Simulation summary

O2 adsorbed on bare anatase TiO2(001) (coverage 0.78 per nm², intact) was studied in ωB97M-V//r2SCAN+rVV10 (remark: not checked against measurements; the real surface's reconstruction is left out; the surface is metastable, as it has a lower form), where its adsorption energy (negative if bound) equals -0.15 eV.
a short-circuited Al(001)/BaTiO3(001)/Al(001) capacitor with a tetragonal P4mm film (16 cation planes thick, ending in TiO2 below and BaO above, fcc Al strained to fit the film, started as one domain, polarized away from the top interface, planes counted from the interface that the polarization points away from) was studied in r2SCAN+rVV10 (remark: not checked against measurements; an electrode reconstructed), where its out-of-plane polar cation-anion offset in cation plane 1 equals 0.51 Å, its out-of-plane polar cation-anion offset in cation plane 2 equals 0.19 Å, its out-of-plane polar cation-anion offset in cation plane 3 equals 0.17 Å, its out-of-plane polar cation-anion offset in cation plane 4 equals 0.17 Å, its out-of-plane polar cation-anion offset in cation plane 5 equals 0.14 Å and its out-of-plane polar cation-anion offset in cation plane 6 equals 0.15 Å.